First-principles data

When [Ru(H2O)6]²⁺ + CH2N5⁻ = [Ru(CH2N5)(H2O)5]⁺ + H2O (aqueous) (ligand, in any protonation state: 5-aminotetrazolate) is calculated with ωB97M-V/SMD//B3LYP-D4 with 12 explicit outer waters plus a DLPNO-CCSD(T) correction found without them (remark: the same calculation in ωB97M-V/SMD missed its lab check; the method's mean absolute error on like measurements is 2.3 log units; a structure keeps a stray imaginary mode), the log10 of the complex formation constant at 25 °C is 10.4.
When SrHfO3 perovskite with 2 Ga on Hf sites and 1 oxygen vacancy per 8 f.u. (lowest arrangement found, stress-free, space group Amm2, pseudocubic axes a ≤ b ≤ c) is calculated with PBEsol (remark: not checked against measurements; its symmetry isn't settled), the a is 4.023 angstrom, the lattice parameter b is 4.023 angstrom, the unit cell parameter c is 4.036 angstrom, the V/Z is 65.32 Å³, the average cation–anion–cation bond angle between linked octahedra is 159.8 deg and the max(abs(α − 90°), abs(β − 90°), abs(γ − 90°)) is 0.1 deg.
We ran rev-vdW-DF2//r2SCAN+rVV10 on the reaction AlH* + F* + SiH4(g) → AlH2* + SiH3F(g) at a top Al atom (originally bonded to 5 F) on (11-20) face of alpha-AlF3 (A = 1.39 nm² per surface cell) (remark: not checked against measurements) and found that its ΔE of ligand uptake is 1.06 eV.
We ran r2SCAN-D4//ωB97X-D3(BJ) on the NO⁺ + Cl + 2e⁻ channel in electron ionization of gaseous ClNO (remark: not checked against measurements) and found that its thermochemical threshold at 0 K is 11.49 eV.
We ran B2GP-PLYP-D3(BJ)//ωB97X-D3(BJ) on the gas-phase dissociative ionization e⁻ + APTES → CH3CH2OSi(CH2CH2)(OCH2CH3)2 + CH2NH2⁺ + 2 e⁻ (parent molecule: (3-aminopropyl)triethoxysilane) (remark: not checked against measurements) and found that its thermochemical threshold at 0 K is 9.53 eV.
We ran B2GP-PLYP-D3(BJ)//ωB97X-D3(BJ) on the gas-phase dissociative electron attachment e⁻ + Ru(EtCp)Me(CO)2 → Ru(EtCp)Me(CO)⁻ + CO (remark: not checked against measurements) and found that its thermochemical threshold at 0 K is 0.95 eV.
When the reaction [C2H2N3]* + Ru(EtCp)2 → EtCp* + [C2H2N3]Ru(EtCp) (Ru(EtCp)2 = bis(ethylcyclopentadienyl)ruthenium) at a full inhibitor layer of 1,2,4-triazole (bound by triazole + OH* → C2H2N3* + H2O; 3.4 per nm²), less one molecule per cell, on amorphous SiO2 with 4.1 OH per nm² (1.45 nm² cell) is calculated with ωB97M-V//r2SCAN+rVV10 (remark: not checked against measurements; a higher saddle may lie on the way; from a constrained structure, not a true saddle; one patch of a glass that a learned potential made; the slab has a lower form), the TS energy relative to separated reactants is 2.75 eV and the activation barrier relative to the adsorbed state is 3.72 eV.
We ran ωB97M-V with measured sublimation enthalpies on the reaction Ir(acac)3(g) + 11/6 (CH3)3CNH2(g) → Ir(s) + 6 CH3C(CH2)OH(g) + 5/6 CH3CCH(g) + 11/6 HCN(g) (acac: acetylacetonate) (remark: this method missed its lab check) and found that its enthalpy change of the reaction at 298 K is 7.09 eV.
We ran transition-state theory on optB88-vdW//r2SCAN+rVV10 on MoO2Br2 adsorbed on a full inhibitor layer of acetic acid (bound by AcOH → C2H3O* + O* + ½ H2; 3.9 per nm²), less one molecule per cell, on Mo(110) (clean surface) (surface cell area 1.54 nm², p = 10 Pa) (remark: not checked against measurements; with estimated vibrations) and found that its log₁₀ of the equilibrium fractional surface coverage of the undissociated molecule at 400 °C, reactions excluded is 0.0.
When a full inhibitor layer of butyl(dimethylamino)dimethylsilane (bound by SiMe2(nBu)(NMe2) + H* → SiC6H15* + C2H7N) on amorphous HfO2 surface bearing 6.7 OH groups per nm² (inhibitor coverage 2.5 nm⁻² (molecules), 1.19 nm² cell) is calculated with r2SCAN+rVV10 (remark: one patch of a glass that a learned potential made), the vacuum-aligned highest occupied level of the slab is -5.78 eV and the slab CBM vs. vacuum is -1.39 eV.
We ran r2SCAN on a Zn atom (bonded to 5 O; 3.62 Å from the defect) at an O vacancy (charge 0; the missing O was bonded to 4 In; nearest metals In at 1.7 Å, In at 2.3 Å, In at 2.6 Å, In at 2.7 Å and Ga at 3.4 Å) in amorphous In-Ga-Zn oxide (In:Ga:Zn = 10:1:1) (remark: not checked against measurements; a learned potential made the glass; it may ionize in a larger cell; with the core hole its sign may differ) and found that its ΔE_B(Zn 1s, initial state) with respect to the pristine-film Zn average is -0.40 eV and its change in the atom's initial-state Zn 1s binding energy on introducing the defect is 0.09 eV.
When gaseous Si(CF3)F⁻ (doublet, anion of: fluoro(trifluoromethyl)silicon) is calculated with ωB97X-D3(BJ), the Si-C internuclear distance is 2.003 angstrom, the r(Si-F) (center to ligand) is 1.687 angstrom and the C–Si–F angle is 94 deg.
We ran ωB97M-V//ωB97X-D3(BJ) on the gas-phase dissociation SiH3(vinyl) → SiH2(vinyl) + H (remark: not checked against measurements) and found that its BDE at 0 K is 3.86 eV.
When *Zn(C2H5)F → *Zn(C2H5) + *F over W(110) is calculated with RPBE//rev-vdW-DF2 (remark: no saddle, as the path falls straight to the products), the maximum energy along the proposed reaction path, relative to the gas-phase reactant is -1.35 eV.
We ran B3LYP-D4/C-PCM on the intermediate in the aqueous cleavage of the Si-N bond of Si(NH2)3-N(SiH3)2 (a cluster model of silicon nitride) by OH⁻ (3 further explicit waters, etchant at 1 mol/L, associative path; at this point: adduct) and found that its Si–N_LG distance (LG: leaving group) is 1.807 angstrom, its Si-O bond length (entering group) is 1.847 angstrom and its angle between the newly formed bond and the leaving-group bond is 89 deg.
We ran r2SCAN ΔSCF on r2SCAN+rVV10 geometries on a C atom (bonded to H, 2 C and Ru, and to Ru of the surface; one of 2 alike) of intact adsorbed RuCp2 on bare Ru(0001) slab (adsorbate coverage of 0.99 per nm²) (remark: its lab check passed, but had no case like this; partly dissociated, with a bond stretched by over 18%; at best metastable, as a reacted form is lower) and found that its carbon 1s electron binding energy below the Fermi level after calibration against a single experimental peak is 284.55 eV.
We ran r2SCAN on a Ga atom (bonded to 5 O at 1.88 to 2.01 Å) (the 2nd highest in coupling of 3 such) in amorphous-phase Ga2O3 (no defects, quench #3) (remark: such values missed their lab check; a learned potential made the glass) and found that its ⁷¹Ga quadrupolar coupling constant C_Q is 15.9 MHz and its quadrupolar asymmetry parameter η_Q is 0.16.
We ran transition-state theory on optB88-vdW//r2SCAN+rVV10 on the reaction AlMe3 → AlMe2* + Me* (AlMe3 = trimethylaluminium) at a full inhibitor layer of aniline (bound by aniline + OH* → C6H6N* + H2O; 4.5 per nm²), less one molecule per cell, on amorphous Al2O3 surface bearing 7.2 OH groups per nm² (surface cell area 1.11 nm², p = 10 Pa) (remark: not checked against measurements; one patch of a glass that a learned potential made; the product can fall back, so it assumes a further step that takes 1 s; the slab has a lower form; with estimated vibrations) and found that its log10 of the net rate per site in s⁻¹ at 150 °C, ignoring competing reactions is -1.6, its log10 of the net rate per site in s⁻¹ at 250 °C, ignoring competing reactions is -4.0 and its log10 of the net rate per site in s⁻¹ at 350 °C, ignoring competing reactions is -5.9.
When the reaction C2H5O* → C2H4 + O* + H* at a full inhibitor layer of ethanol (bound by EtOH + OH* → C2H5O* + H2O; 4.7 per nm²) on amorphous Ta2O5 surface bearing 4.7 OH groups per nm² (slab cell with a surface area of 1.27 nm²) is calculated with transition-state theory on optB88-vdW//r2SCAN+rVV10 (remark: r2SCAN+rVV10 missed its lab check on layers' densities and losses; one patch of a glass that a learned potential made; the slab has a lower form), the activation energy of the forward reaction from the local Arrhenius slope at 250 °C is 1.83 eV, the common logarithm of the forward-reaction rate coefficient in s⁻¹ at 250 °C is -4.9, the log10 of the reverse rate constant in s⁻¹ at 250 °C is 6.6, the Arrhenius activation energy for desorption of the gaseous product at 250 °C is 0.29 eV and the log10 of the rate coefficient for desorption of the gaseous product in s⁻¹ at 250 °C is 12.1.
We ran LAK on r2SCAN geometries on an O atom (bonded to 2 In and 2 Zn; 3.76 Å from the defect) at an O vacancy (charge 0; the missing O was bonded to 1 In, 1 Ga and 1 Zn; nearest metals Ga at 1.8 Å, In at 2.1 Å, Zn at 2.4 Å, Ga at 2.8 Å and Ga at 3.2 Å) in amorphous-phase InGaZnO4 (remark: such values missed their lab check; a learned potential made the glass; it may ionize in a larger cell) and found that its ¹⁷O quadrupole coupling constant (C_Q) is -1.71 MHz.
When a neutral K atom interacting with a neutral Cr atom in vacuum (energy: CM frame, scattering: classical, potential: repulsive part, state: lowest found) is calculated with scalar-relativistic r2SCAN (remark: not checked against measurements), the momentum-transfer cross section at 100 eV is 3.28 Å², the momentum-transfer cross section at 300 eV is 1.87 Å², the momentum-transfer cross section at 1000 eV is 0.959 Å² and the momentum-transfer cross section at 3000 eV is 0.447 Å².
When Pca2₁ ZrO2 with 3.12% Mg on cation sites, compensated by vacancies on 1.56% of O sites (stress-free, Zr31MgO63 SQS supercell, one configuration) is calculated with LDA, the average clamped static dielectric constant is 24.6, the ε_11^S (static, a = long axis) is 21.0, the clamped static relative permittivity along b is 26.2 and the ε_c at fixed strain (static, polar axis) is 26.6.
We ran r2SCAN on an O atom (bonded to 2 In and 2 Zn at 2.00 to 2.21 Å) in a-InGaZnO (In:Ga:Zn = 5:1:3) (no defects, quench #4) (remark: such values missed their lab check; a learned potential made the glass) and found that its ¹⁷O quadrupole coupling constant (C_Q) is -3.16 MHz and its quadrupolar asymmetry parameter η_Q is 0.42.
When gaseous WCp(CO) (name: carbonyl(cyclopentadienyl)tungsten) is calculated with ωB97M-V without VV10//ωB97X-D3(BJ) (remark: not checked against measurements; a ground state's spin is unsure), the isotropic static electronic polarizability is 16.7 Å³.
When gaseous NiOI⁻ (triplet, anion of: iodooxonickel) is calculated with PBE0-D3(BJ)//ωB97X-D3(BJ) (remark: the singlet is spin-contaminated, so the true gap is probably about twice this), the S–T gap E_singlet − E_triplet (without ZPVE) is 0.48 eV.
We ran HSE06 on r2SCAN geometries on an interstitial Co impurity in carbon-doped silicon oxide (SiCOH) with 2 CH3 per 3 Si (Fermi level at the middle of the band gap) (remark: not checked against measurements; the glass is a bond-switching model; a higher charge may be more stable) and found that its minimum-energy charge state q is 1 e.
We ran r2SCAN+rVV10 on one Ar atom in a-C:H with 36 at.% H (modeled as C96H54) (solute at rest in its lowest-energy site in one amorphous cell, centred 2.35 Å from the nearest atom of the solute-free host, minimum solute–host separation r(Ar–H) = 2.44 Å) (remark: the glass is a bond-switching model) and found that its largest harmonic wavenumber of the guest species with the host immobilized is 180 cm^-1, its harmonic wavenumber ν̃ of the 2nd highest guest mode in a rigid glass matrix is 120 cm^-1 and its harmonic vibrational frequency of the guest's 3rd highest mode with the glass atoms frozen is 90 cm^-1.
When a Cl atom (bonded to Al and Ni of the surface) of reacted PCl3 (split into P (on Al and Ni) and 3 × Cl (on Al and Ni)) on clean (110)-oriented NiAl surface (adsorbate coverage of 1.08 per nm²) is calculated with r2SCAN ΔSCF on r2SCAN+rVV10 geometries (remark: its lab check passed, but had no case like this; other products may be lower), the chlorine 2p3/2 electron binding energy below the Fermi level after calibration against a single experimental peak is 198.46 eV.
When the etch step (*N)2(*NH)SiF + HF(g) → (*N)2SiF2···*NH2 (HF adding across the Si-N back bond (to *NH)) on β-Si3N4(0001) with a mixed termination of 6.0 NH and 6.0 F per nm² (1.50 nm² slab model) is calculated with RPBE//r2SCAN+rVV10 (remark: r2SCAN+rVV10 missed its lab check on barriers), the E_a (from the adsorbed state) is 1.47 eV, the barrier height relative to the separated reactants is 1.48 eV and the reverse activation energy is 0.71 eV.
When the reaction O-[C5H13O2Si]* + MoO2Cl2 → O-MoOCl2(O[C5H13O2Si])* at a full inhibitor layer of trimethoxy(propyl)silane (bound by Si(nPr)(OMe)3 + H* → SiC5H13O2* + CH4O; 2.0 per nm²) on amorphous TiO2 with 4.1 OH per nm² (1.46 nm² cell) is calculated with ωB97M-V//r2SCAN+rVV10 (remark: not checked against measurements; one patch of a glass that a learned potential made), the ΔE, separated reactants → adsorbed products is -0.46 eV.
We ran r2SCAN+rVV10 on the reaction Si-N + HF → Si-F + H-N of one molecule with one Si-N bond in amorphous Si2N2O (mean over 3 typical bonds) (remark: barely checked against measurements; a learned potential made the glass; probably about 0.2 eV too low, to judge by coupled cluster on molecules; many such bonds gave no path; at some sites the attacked bond doesn't fully break) and found that its relative TS energy ΔE_TS (w.r.t. the gas-phase reactant and guest-free glass) is 1.39 eV and its activation barrier ΔE‡ referenced to the molecule's most stable precursor state at the bond is 1.87 eV.
When the reaction Ni(CH2CHCH2)(Cp)* → Ni(CH2CHCH)(Cp)* + H* on Si-terminated NiSi2(111) is calculated with r2SCAN+rVV10//rev-vdW-DF2 (remark: this method puts whole depositions too far uphill), the reaction energy at infinite separation of the adsorbed species is -0.58 eV.